DFT results

We ran r²SCAN on HSE06 geometries on Zn on Si's site in diamond cubic Si (Fd-3m) (charge 0, spin 1, about C3v symmetry, nucleus: Si with 4 Si at 2.33 to 2.36 Å, 3.95 Å from the atom with the most spin, mean of 3 alike) (remark: the ground state is unsure; sensitive to the k-mesh) and found that its spin density integrated over the atom's Voronoi cell is 0.009 electrons.